First-principles data

When a (100) slab of In$_{2}$GaTe$_{3}$ in I4/mmm (4.3 Å thin film) is calculated with GGA-PBEsol, the E$_{vac}$ − E$_{F}$ is 4.86 eV.
We ran HSE on a Pt atom occupying a Ni lattice site in ZrNiCuZn in F$\bar{4}$3m (1 of 8 replaced) and found that its substitution energy E$_{sub}$ is -1.37 eV.
We ran GGA-PBEsol on Zr$_{2}$Fe$_{3}$Ni in P6$_{3}$/mmc (remark: doubtful) and found that its lattice parameter a is 4.807 Å and its c is 8.137 Å.
When a (100) slab of Mo$_{2}$RuNi in I4/mmm (5.7 Å thin film) is calculated with LDA, the E$_{vac}$ − E$_{F}$ is 4.36 eV.
When Se substituting for S (site 3 of 4) in PtSTe in Pm (1 in 16) is calculated with r2SCAN+D3(BJ)+SOC (remark: doubtful: it includes the strain energy of another functional's geometry), the substitution energy E$_{sub}$ is 0.05 eV.
We ran r²SCAN on a Cd atom occupying an Al lattice site in Cu$_{3}$Al in Pm$\bar{3}$n (1 of 8 replaced) and found that its substitution energy E$_{sub}$ is 1.30 eV.
When MgHg$_{2}$S$_{3}$ in Imm2 is calculated with PET-MAD-S 1.6 (machine-learned potential), the volume is 24.9 Å³ per atom.
When the (110) surface of ScCoPdAl in F-43m (6.5 Å film) is calculated with GGA-PBEsol, the γ$_{surf}$ is 1.64 J m-2.
When a S atom occupying a Br lattice site in Ba$_{2}$HgO$_{2}$Br$_{2}$ in C2/m (1 of 8 replaced) is calculated with HSE, the substitution energy E$_{sub}$ is 2.68 eV.
When a Ga atom occupying a B lattice site in Mg$_{2}$CrRh$_{5}$B$_{2}$ in P4/mbm (1 of 8 replaced) is calculated with r2SCAN+rVV10 (remark: not the ground state), the density of states within about 0.4 eV of the Fermi energy is 0.472 states/eV per atom, the spin polarisation of the electronic states near the Fermi level is 37.68 %, the net spin magnetisation per cell is 10.78 μ_B and the largest atomic spin magnetic moment is 2.925 μ_B.
We ran HSE on a (101) slab of tetragonal silver tetraiodocadmate in I$\bar{4}$2m (22.7 Å thin film) and found that its computed E$_{gap}$ is 3.12 eV.
When a neutral Mg interstitial in Mg3MoO6 in R-3 (40-atom cell, from the pure elements) is calculated with vdW-DF (remark: doubtful: it includes the strain energy of another functional's geometry), the formation energy is 0.36 eV.
We ran PBEsol+DMFT on Ca$_{3}$NiMnO$_{6}$ in R$\bar{3}$c (remark: not the ground state) and found that its maximum PM-phase persistent d-shell moment is 2.931 μ_B and its instantaneous d-shell moment (maximum over sites) is 3.127 μ_B.
We ran vdW-DF-cx on Ru substituting for W in hexagonal WC in P-6m2 (1 in 18) and found that its density of states within about 0.4 eV of the Fermi energy is 0.136 states/eV per atom.
We ran GGA-PBEsol on Y$_{8}$ZnAl$_{2}$ in C2/m and found that its volume is 26.7 Å³ per atom.
We ran r2SCAN+D3(BJ)+SOC on neutral antisite La on the In sublattice in La$_{2}$Zn$_{2}$In in P4/mbm (relative to the pure elements, supercell of 30 atoms) (remark: doubtful: it includes the strain energy of another functional's geometry) and found that its formation energy is 1.52 eV.
We ran TASK on a (10$\bar{1}$0) slab of Pt$_{5}$Al in P$\bar{6}$2m (12.4 Å thin film) and found that its density of states within about 0.2 eV of the Fermi energy is 0.910 states/eV per atom.
When an As atom occupying a Te lattice site in Ba$_{2}$GeTe$_{2}$F$_{2}$ in P$\bar{4}$m2 (1 of 8 replaced) is calculated with GGA-PBEsol, the substitution energy E$_{sub}$ is 1.16 eV.
When a two-dimensional crystal of FeRhSe$_{2}$ in P$\bar{4}$m2 (N = 3 layers) is calculated with HSE06+D3(BJ), the computed E$_{gap}$ is 0.00 eV.
When MnFe2Co8Ni in Cmm2 is calculated with HSE (remark: doubtful: it includes the strain energy of another functional's geometry), the formation energy is 0.00 eV per atom.
We ran r²SCAN on Sr$_{2}$Ba$_{3}$CaN$_{2}$Sb$_{2}$ in Fmmm and found that its volume is 29.9 Å³ per atom.
We ran HISS on a (110) slab of ScHfIr$_{2}$ in P4/mmm (8.8 Å thin film) (remark: doubtful) and found that its density of states within about 0.2 eV of the Fermi energy is 0.491 states/eV per atom.
When an As atom occupying a Se lattice site (next to 1 Hg and 3 Zn) in HgZn$_{3}$Se$_{2}$Te$_{2}$ in R3m (12.5% As doping) is calculated with r²SCAN (remark: doubtful: the moment doesn't fit the electron count, so bands are partly filled on this k-mesh), the net spin magnetisation per cell is 0.556 μ_B and the largest atomic spin magnetic moment is 0.084 μ_B.
When a Ni atom occupying a Co lattice site (16-fold site) in ZrCo$_{5}$ in F$\bar{4}$3m (1 of 20 replaced) is calculated with r²SCAN, the density of states within about 0.4 eV of the Fermi energy is 1.038 states/eV per atom, the spin polarisation of the electronic states near the Fermi level is -63.24 %, the net spin magnetisation per cell is 28.8 μ_B and the largest atomic spin magnetic moment is 1.900 μ_B.
When a (110) slab of La$_{3}$AuZn$_{2}$ in P4/mmm (5.3 Å thin film) is calculated with HISS, the computed E$_{gap}$ is 0.00 eV.
When the (10-10) surface of Ge2Si in P-3m1 (3.4 Å film, hydrogen-capped) is calculated with HSE, the centre-to-centre vertical distance between the film's highest and lowest atoms other than hydrogen is 2.270 Å and the shortest distance between non-H atoms is 2.338 Å.
We ran GGA-PBEsol on the neutral Cd vacancy in cubic cesium cadmium trichloride in Pm$\bar{3}$m (relative to the pure elements, supercell of 40 atoms) and found that its formation energy is 4.56 eV.
We ran r2SCAN+D3(BJ) on Bi7SbO4S8 in I4mm and found that its strong optical absorption onset E$_{onset}$ at 10 μm⁻¹ is 1.592 eV, its reflectance at 589 nm is 44.20 %, its real refractive index (589 nm) is 4.403, its extinction coefficient at 589 nm is 1.540, its real refractive index (193 nm) is 1.201 and its extinction coefficient at 193 nm is 2.251.
We ran HSE on Nb substituting for Ge in Ga2GeO5 in Pnnm (1 in 4) (remark: doubtful: differences from other cells or methods may come from unequal k-meshes, smearings or other settings) and found that its largest atomic spin magnetic moment is 0.500 μ_B.
When the neutral Sc vacancy (13-fold site) in Sc$_{8}$Te in P$\bar{6}$2m (27-atom cell, Te-rich growth conditions) is calculated with PET-OMAD-S (machine-learned potential), the formation energy is 1.71 eV.
We ran HSE on Rh$_{4}$InSe$_{8}$ in I$\bar{4}$m2 and found that its density of states within about 0.4 eV of the Fermi energy is 0.474 states/eV per atom.
When a (100) slab of Ir$_{3}$Se$_{2}$Te$_{4}$ in C2/m (9.7 Å thin film) is calculated with r²SCAN, the E$_{vac}$ − E$_{F}$ is 4.89 eV.